Simulation summary

Within LDA, Co2LaB2 [I4/mmm] is found to have a DOS within ~0.2 eV of E_F of 0.431 states/eV per atom.
Al2SnFe3 [P4/mmm] (using the Fe3GaAl2 cell parameters) was studied in PBEsol+SOC, where its DOS within ~0.2 eV of E_F equals 0.857 states/eV per atom, its highest spin moment of any atom equals 0.640 μB and its maximum absolute local orbital moment equals 0.042 μB.
Within LDA, Al5Ag [C2/m] (using the NiAl5 cell parameters) is found to have a DOS within ~0.2 eV of E_F of 0.365 states/eV per atom.
Y2PSb [P4/mmm] was studied in LDA, where its DOS within ~0.2 eV of E_F equals 0.111 states/eV per atom, its Hill shear modulus equals 51.85 GPa, its Young's modulus (Voigt–Reuss–Hill average) equals 128.4 GPa, its C11 equals 146.5 GPa, its C12 equals 75.56 GPa and its C13 equals 21.99 GPa.
Within WC, CuRu5 [P-6m2] is found to have a DOS within ~0.2 eV of E_F of 0.853 states/eV per atom.
Within rVV10, TaHfSe2Te2 [P2/m] is found to have a DOS within ~0.2 eV of E_F of 0.489 states/eV per atom, a Hill shear modulus of 21.83 GPa, a Young's modulus (Voigt–Reuss–Hill average) of 54.06 GPa and a Poisson's ratio (Hill) of 0.238.
TaTiAl [P4/nmm] was studied in AM05, where its DOS within ~0.2 eV of E_F equals 0.993 states/eV per atom.
Within PBEsol, AlP [I4/m] (at 1 GPa) is found to have a DOS within ~0.2 eV of E_F of 0.337 states/eV per atom.
ReWS3Te [P3m1] was studied in optB88-vdW, where its DOS within ~0.2 eV of E_F equals 0.403 states/eV per atom.
ordered Ta0.2Nb0.8 [R-3m] (using the TaMo4 cell parameters) was studied in HSE06, where its DOS within ~0.2 eV of E_F equals 1.014 states/eV per atom.
Within SCAN, Au2Mg2Ca [I4/mmm] is found to have a DOS within ~0.2 eV of E_F of 0.410 states/eV per atom.
1T-palladium diselenide (external pressure of 1 GPa) was studied in optPBE-vdW, where its DOS within ~0.2 eV of E_F equals 0.428 states/eV per atom and its Fermi-surface average of v_F equals 5.305 10⁵ m/s.
Within AM05, ZnCdSr [P4/nmm] is found to have a DOS within ~0.2 eV of E_F of 0.660 states/eV per atom.
NiRuW2 [Pmm2] (-1% uniaxial strain parallel to [001]) was studied in HSE06 (remark: doubtful: the average over energy may be far from the value at the Fermi level itself, and can even change the other way), where its DOS within ~0.2 eV of E_F equals 0.623 states/eV per atom.
Within HSE06, IrDySi3 [I4mm] (ε = +2% along [100], all other strain components zero) is found to have a DOS within ~0.2 eV of E_F of 0.218 states/eV per atom, a spin polarization around the Fermi energy of -1.53 % and a highest spin moment of any atom of 5.027 μB. Experiment gives unstrained IrDySi3 (I4mm) an ordered moment of 8.7 μB (for Dy, average moment, incommensurate modulated structure, 161Dy Mossbauer).
Cd3Nb [Pm-3m] (using the NbIr3 cell parameters) was studied in WC, where its DOS within ~0.2 eV of E_F equals 0.305 states/eV per atom and its Fermi-surface average of v_F equals 5.959 10⁵ m/s.
V2TiN [P4/nmm] was studied in SCAN, where its DOS within ~0.2 eV of E_F equals 0.749 states/eV per atom.
Within AM05, orthorhombic OsB2 [Pmmn] (+1% biaxial strain in the (001) plane) is found to have a DOS within ~0.2 eV of E_F of 0.209 states/eV per atom, an energy difference ΔE with respect to the unstrained lattice of 3.776 meV atom⁻¹ and an avg. in-plane stress (+ = tension) of 6.724 GPa.
Ni4ScMg [F-43m] was studied in r²SCAN, where its DOS within ~0.2 eV of E_F equals 0.743 states/eV per atom, its intraband plasma frequency ω_p (isotropic average) equals 3.933 eV and its direction-averaged ρλ equals 11.75 10⁻¹⁶ Ω m².
Within PBEsol, CdAu [P4/mmm] is found to have a DOS within ~0.2 eV of E_F of 0.247 states/eV per atom, a Fermi-surface average of v_F of 15.22 10⁵ m/s, an intraband plasma frequency ω_p (isotropic average) of 9.046 eV, a ħω_p,ab of 9.044 eV, an unscreened plasma frequency along c of 9.049 eV and a direction-averaged ρλ of 9.112 10⁻¹⁶ Ω m².
Within PBEsol, AuGeSiP3 [Cm] is found to have a DOS within ~0.2 eV of E_F of 0.122 states/eV per atom, a Hill shear modulus of 39.88 GPa, a Young's modulus (Voigt–Reuss–Hill average) of 104.5 GPa, a Poisson's ratio (Hill) of 0.311, a longitudinal wave speed c_L in a polycrystal of 5.141 km/s and a polycrystalline shear wave velocity of 2.695 km/s.
Within PBEsol+SOC, CaCo3SnGe [P-6m2] (on the lattice of CaRh3SnGe) is found to have a DOS within ~0.2 eV of E_F of 1.228 states/eV per atom, a highest spin moment of any atom of 0.171 μB and a maximum absolute local orbital moment of 0.021 μB.
MgCaNi2P2 [P-3m1] was studied in HSE06, where its DOS within ~0.2 eV of E_F equals 0.296 states/eV per atom.
Zn2GaLa2Ge [P-6m2] was studied in r²SCAN, where its DOS within ~0.2 eV of E_F equals 0.903 states/eV per atom, its intraband plasma frequency ω_p (isotropic average) equals 3.068 eV, its ħω_p,ab equals 3.546 eV, its unscreened plasma frequency along c equals 1.758 eV, its direction-averaged ρλ equals 17.74 10⁻¹⁶ Ω m² and its product of resistivity and electron mean free path in the ab plane equals 13.85 10⁻¹⁶ Ω m².
Within rev-vdW-DF2+SOC, Ni2VSi2 [I4/mmm] is found to have a DOS within ~0.2 eV of E_F of 0.583 states/eV per atom, a highest spin moment of any atom of 0.745 μB and a maximum absolute local orbital moment of 0.008 μB.
AlSc3 [Pm-3m] was studied in r²SCAN, where its DOS within ~0.2 eV of E_F equals 1.443 states/eV per atom, its Fermi-surface average of v_F equals 2.352 10⁵ m/s, its intraband plasma frequency ω_p (isotropic average) equals 3.700 eV and its direction-averaged ρλ equals 11.84 10⁻¹⁶ Ω m².
TaMoS3Te [P3m1] (-1% biaxial strain in the (0001) plane) was studied in rVV10 (remark: doubtful: two programs disagree under rVV10), where its DOS within ~0.2 eV of E_F equals 0.597 states/eV per atom.
In3Ga2As4Bi [R3m] was studied in r²SCAN, where its DOS within ~0.2 eV of E_F equals 0.083 states/eV per atom.
Ti6N [P-31m] was studied in LDA, where its DOS within ~0.2 eV of E_F equals 0.927 states/eV per atom.
Within r²SCAN, Nb2IrCu [P4/mmm] (on the lattice of Nb2IrPd) is found to have a DOS within ~0.2 eV of E_F of 0.879 states/eV per atom, a Fermi-surface average of v_F of 4.504 10⁵ m/s, an intraband plasma frequency ω_p (isotropic average) of 6.210 eV, a ħω_p,ab of 6.741 eV, an unscreened plasma frequency along c of 4.983 eV and a direction-averaged ρλ of 7.033 10⁻¹⁶ Ω m².
VTaGe [Imma] was studied in HSE06, where its DOS within ~0.2 eV of E_F equals 0.381 states/eV per atom.
Within HSE06, Pt4Si3Ge [Pm] is found to have a DOS within ~0.2 eV of E_F of 0.213 states/eV per atom.